compound  theory  remark  shortest adatom–Mo bond length at the saddle point of the hop with the lowest activation energy [angstrom]  hTS of the easiest hop (zero at the clean surface's outermost atom) [angstrom]  net Bader charge at the saddle point of the lowest-energy hopping path [e]  adatom local spin magnetic moment, magnitude, by Hirshfeld analysis at the saddle of the minimum-barrier hop [μ_B]
single Ru adatom on Sb-substituted Mo(110) (Sb in 1/4 of the top layer)  r2SCAN+rVV10  the added element's arrangement is assumed  2.18  1.33  -0.39  0.00